r2SCAN+rVV10 predicts that Nb2PtS4Se2 (C2/m) has a calculated energy band gap of 0.00 eV.
DFT (r2SCAN) predicts that neutral interstitial lutetium (Lu_i) in LuYLa2O6 (R3) (30-atom cell, from the pure elements) (remark: doubtful: the cell, or its vacuum, may be too small for this result) has a formation enthalpy of 3.49 eV.
DFT-PBEsol gives Ti8TaW27 (P3m1) a density of electronic states g(E) within roughly 0.4 eV on either side of the Fermi level of 0.731 states/eV per atom.
hybrid DFT (HSE06) predicts that NiBi2 (Pa-3) has a density of electronic states g(E) within roughly 0.4 eV on either side of the Fermi level of 0.370 states/eV per atom.
DFT (LDA) gives a 2D slab of 2H-vanadium disulfide (1 layer) (remark: doubtful) a work function of 6.20 eV.
DFT-PBEsol gives P substituting for O (next to 1 Cu and 2 W) in CuGaW2O8 (C2/c) (1 in 32) a total spin magnetic moment of the cell of 1 μ_B and a maximum spin magnetic moment on a single atom of 0.253 μ_B.
hybrid DFT (HSE06) predicts that IrFe3(100) surface (Pmmn) (8.0 Å film) has a magnetic moment of 2.54 μ_B/atom.
DFT (r2SCAN) predicts that a vanadium-for-lead substitution in calcium hexafluoroplumbate (Fm-3m) (1 in 4) has a total spin magnetic moment of the cell of 1 μ_B and a maximum spin magnetic moment on a single atom of 0.886 μ_B.